Simulation summary

Within r2SCAN, ZnAuAg6Ba2 (space group C2/m, monoclinic) is found to have an interband ε2 (3 eV) of 3.8 and an interband ε2 (5 eV) of 4.3.